First-principles data

| Compound | Space group | Case | Functional | Remark | Result |
|---|---|---|---|---|---|
| ZnAu₂F₈ | P2₁/c, #14 | electrons as charge carriers | HSE06 + SOC | - | Seebeck coefficient at 600 K (doping 1e+18 per cm³) -736 μV/K; Seebeck coefficient at 600 K (doping 1e+19 per cm³) -538 μV/K; Seebeck coefficient at 600 K (doping 1e+20 per cm³) -341 μV/K; Seebeck coefficient at 600 K (doping 1e+21 per cm³) -150 μV/K |
| SbSeS₅ | P1, #1 | electrons as charge carriers | HSE06 + SOC | - | Seebeck coefficient at 600 K (doping 1e+18 per cm³) -617 μV/K; Seebeck coefficient at 600 K (doping 1e+19 per cm³) -418 μV/K; Seebeck coefficient at 600 K (doping 1e+20 per cm³) -222 μV/K; Seebeck coefficient at 600 K (doping 1e+21 per cm³) -44 μV/K |
| NaNbS2 | P63/mmc | holes | HSE06 + SOC | - | Seebeck coefficient at 600 K (doping 1e+18 per cm³) 522 μV/K; Seebeck coefficient at 600 K (doping 1e+19 per cm³) 327 μV/K; Seebeck coefficient at 600 K (doping 1e+20 per cm³) 152 μV/K; Seebeck coefficient at 600 K (doping 1e+21 per cm³) 83 μV/K |
| SrCaGa4O8 | Imm2 | electrons | HSE06 + SOC | - | Seebeck coefficient at 600 K (doping 1e+18 per cm³) -455 μV/K; Seebeck coefficient at 600 K (doping 1e+19 per cm³) -261 μV/K; Seebeck coefficient at 600 K (doping 1e+20 per cm³) -98 μV/K |
| In₂Ti₂O₇ | C2/m, #12 | p-type conduction | HSE06 + SOC | - | Seebeck coefficient at 600 K (doping 1e+18 per cm³) 823 μV/K; Seebeck coefficient at 600 K (doping 1e+19 per cm³) 625 μV/K; Seebeck coefficient at 600 K (doping 1e+20 per cm³) 426 μV/K; Seebeck coefficient at 600 K (doping 1e+21 per cm³) 228 μV/K |
| Sr(BrO₃)₂·H₂O | C2/c, #15 | electrons as charge carriers | r2SCAN + SOC | - | Seebeck coefficient at 600 K (doping 1e+18 per cm³) -710 μV/K; Seebeck coefficient at 600 K (doping 1e+19 per cm³) -512 μV/K; Seebeck coefficient at 600 K (doping 1e+20 per cm³) -314 μV/K; Seebeck coefficient at 600 K (doping 1e+21 per cm³) -125 μV/K |
| α-NaFeO2-type SrHfN2 | R-3m | holes | HSE06 + SOC | - | Seebeck coefficient at 600 K (doping 1e+18 per cm³) 538 μV/K; Seebeck coefficient at 600 K (doping 1e+19 per cm³) 344 μV/K; Seebeck coefficient at 600 K (doping 1e+20 per cm³) 181 μV/K; Seebeck coefficient at 600 K (doping 1e+21 per cm³) 88 μV/K |
| KCuO | I4/mmm | holes | r2SCAN + SOC | The undoped crystal's own electrons and holes change the coefficient by 10 μV/K or more up to 10¹⁸ per cm³ at 900 K, and the second set's often at heavier doping and lower temperature too. Those values hang on the gap, and on giving electrons and holes the same relaxation time. r2SCAN usually makes a gap too narrow; The holes are so heavy that they may hop rather than move in bands, which the calculation assumes | Seebeck coefficient at 600 K (doping 1e+18 per cm³) 761 μV/K; Seebeck coefficient at 600 K (doping 1e+19 per cm³) 563 μV/K; Seebeck coefficient at 600 K (doping 1e+20 per cm³) 364 μV/K; Seebeck coefficient at 600 K (doping 1e+21 per cm³) 161 μV/K |
| CaLaAgF₆ | P3, #143 | p-type conduction | r2SCAN + SOC | The holes are so heavy that they may hop rather than move in bands, which the calculation assumes | Seebeck coefficient at 600 K (doping 1e+18 per cm³) 820 μV/K; Seebeck coefficient at 600 K (doping 1e+19 per cm³) 622 μV/K; Seebeck coefficient at 600 K (doping 1e+20 per cm³) 423 μV/K; Seebeck coefficient at 600 K (doping 1e+21 per cm³) 223 μV/K |
| double perovskite Ba₂HoNbO₆ | - | electrons as charge carriers | hybrid DFT (HSE06) | - | Seebeck coefficient at 600 K (doping 1e+18 per cm³) -729 μV/K; Seebeck coefficient at 600 K (doping 1e+19 per cm³) -531 μV/K; Seebeck coefficient at 600 K (doping 1e+20 per cm³) -333 μV/K; Seebeck coefficient at 600 K (doping 1e+21 per cm³) -141 μV/K |
| AsOF | Cc | holes | HSE06 + SOC | - | Seebeck coefficient at 600 K (doping 1e+18 per cm³) 727 μV/K; Seebeck coefficient at 600 K (doping 1e+19 per cm³) 528 μV/K; Seebeck coefficient at 600 K (doping 1e+20 per cm³) 330 μV/K; Seebeck coefficient at 600 K (doping 1e+21 per cm³) 139 μV/K |
| Cs₂ZrCl₆ | Fm3̄m, #225 | p-type conduction | HSE06 + SOC | - | Seebeck coefficient at 600 K (doping 1e+18 per cm³) 804 μV/K; Seebeck coefficient at 600 K (doping 1e+19 per cm³) 606 μV/K; Seebeck coefficient at 600 K (doping 1e+20 per cm³) 407 μV/K; Seebeck coefficient at 600 K (doping 1e+21 per cm³) 211 μV/K |
| In2Sn2O7 | Fd-3m | holes | r2SCAN + SOC | The undoped crystal's own electrons and holes change the coefficient by 10 μV/K or more up to 10¹⁸ per cm³ at 900 K, and the second set's often at heavier doping and lower temperature too. Those values hang on the gap, and on giving electrons and holes the same relaxation time. r2SCAN usually makes a gap too narrow. HSE06 gives these bands a gap of 1.96 eV | Seebeck coefficient at 600 K (doping 1e+18 per cm³) 753 μV/K; Seebeck coefficient at 600 K (doping 1e+19 per cm³) 555 μV/K; Seebeck coefficient at 600 K (doping 1e+20 per cm³) 358 μV/K; Seebeck coefficient at 600 K (doping 1e+21 per cm³) 170 μV/K |
| Mo₃Se₄S₂ | P3m1, #156 | electrons as charge carriers | r2SCAN + SOC | The undoped crystal's own electrons and holes change the coefficient by 10 μV/K or more up to 10¹⁸ per cm³ at 600 K and up to 10¹⁹ at 900 K, and the second set's often at heavier doping and lower temperature too. Those values hang on the gap, and on giving electrons and holes the same relaxation time. r2SCAN usually makes a gap too narrow. HSE06 gives these bands a gap of 0.83 eV | Seebeck coefficient at 600 K (doping 1e+18 per cm³) -425 μV/K; Seebeck coefficient at 600 K (doping 1e+19 per cm³) -355 μV/K; Seebeck coefficient at 600 K (doping 1e+20 per cm³) -162 μV/K; Seebeck coefficient at 600 K (doping 1e+21 per cm³) -24 μV/K |
| Ag₃In(PO₄)₂ | C2/m, #12 | electrons as charge carriers | HSE06 + SOC | - | Seebeck coefficient at 600 K (doping 1e+18 per cm³) -477 μV/K; Seebeck coefficient at 600 K (doping 1e+19 per cm³) -282 μV/K; Seebeck coefficient at 600 K (doping 1e+20 per cm³) -113 μV/K |
| Sr5Si2N6 | C2/c | holes | r2SCAN + SOC | - | Seebeck coefficient at 600 K (doping 1e+18 per cm³) 654 μV/K; Seebeck coefficient at 600 K (doping 1e+19 per cm³) 456 μV/K; Seebeck coefficient at 600 K (doping 1e+20 per cm³) 262 μV/K; Seebeck coefficient at 600 K (doping 1e+21 per cm³) 97 μV/K |
| Ca₂TiO₄ | Fddd, #70 | electrons as charge carriers | HSE06 + SOC | - | Seebeck coefficient at 600 K (doping 1e+18 per cm³) -520 μV/K; Seebeck coefficient at 600 K (doping 1e+19 per cm³) -324 μV/K; Seebeck coefficient at 600 K (doping 1e+20 per cm³) -144 μV/K; Seebeck coefficient at 600 K (doping 1e+21 per cm³) -40 μV/K |
| ZnTe | P6422 | electrons | r2SCAN + SOC | The undoped crystal's own electrons and holes change the coefficient by 10 μV/K or more up to 10¹⁸ per cm³ at 900 K, and the second set's often at heavier doping and lower temperature too. Those values hang on the gap, and on giving electrons and holes the same relaxation time. r2SCAN usually makes a gap too narrow. HSE06 gives these bands a gap of 1.28 eV | Seebeck coefficient at 600 K (doping 1e+18 per cm³) -488 μV/K; Seebeck coefficient at 600 K (doping 1e+19 per cm³) -294 μV/K; Seebeck coefficient at 600 K (doping 1e+20 per cm³) -126 μV/K |
| Ba(PF₆)F | P1̄, #2 | p-type conduction | HSE06 + SOC | - | Seebeck coefficient at 600 K (doping 1e+18 per cm³) 742 μV/K; Seebeck coefficient at 600 K (doping 1e+19 per cm³) 543 μV/K; Seebeck coefficient at 600 K (doping 1e+20 per cm³) 344 μV/K; Seebeck coefficient at 600 K (doping 1e+21 per cm³) 133 μV/K |
| BaCu2SiS4 | I222 | holes | r2SCAN + SOC | - | Seebeck coefficient at 600 K (doping 1e+18 per cm³) 531 μV/K; Seebeck coefficient at 600 K (doping 1e+19 per cm³) 335 μV/K; Seebeck coefficient at 600 K (doping 1e+20 per cm³) 154 μV/K; Seebeck coefficient at 600 K (doping 1e+21 per cm³) 43 μV/K |
| AgAuF4 | I4/mcm | electrons | r2SCAN + SOC | The undoped crystal's own electrons and holes change the coefficient by 10 μV/K or more up to 10¹⁸ per cm³ at 900 K, and the second set's often at heavier doping and lower temperature too. Those values hang on the gap, and on giving electrons and holes the same relaxation time. r2SCAN usually makes a gap too narrow. HSE06 gives these bands a gap of 2.66 eV | Seebeck coefficient at 600 K (doping 1e+18 per cm³) -744 μV/K; Seebeck coefficient at 600 K (doping 1e+19 per cm³) -546 μV/K; Seebeck coefficient at 600 K (doping 1e+20 per cm³) -350 μV/K; Seebeck coefficient at 600 K (doping 1e+21 per cm³) -168 μV/K |
| alphaII-VO(PO₄) | - | electrons as charge carriers | HSE06 + SOC | - | Seebeck coefficient at 600 K (doping 1e+18 per cm³) -783 μV/K; Seebeck coefficient at 600 K (doping 1e+19 per cm³) -585 μV/K; Seebeck coefficient at 600 K (doping 1e+20 per cm³) -387 μV/K; Seebeck coefficient at 600 K (doping 1e+21 per cm³) -196 μV/K |
| CdAl4As4Se | R3m | electrons | r2SCAN + SOC | - | Seebeck coefficient at 600 K (doping 1e+18 per cm³) -569 μV/K; Seebeck coefficient at 600 K (doping 1e+19 per cm³) -372 μV/K; Seebeck coefficient at 600 K (doping 1e+20 per cm³) -186 μV/K; Seebeck coefficient at 600 K (doping 1e+21 per cm³) -53 μV/K |
| Y₃NTe₃ | P2₁/c, #14 | p-type conduction | r2SCAN + SOC | - | Seebeck coefficient at 600 K (doping 1e+18 per cm³) 488 μV/K; Seebeck coefficient at 600 K (doping 1e+19 per cm³) 294 μV/K; Seebeck coefficient at 600 K (doping 1e+20 per cm³) 129 μV/K; Seebeck coefficient at 600 K (doping 1e+21 per cm³) 48 μV/K |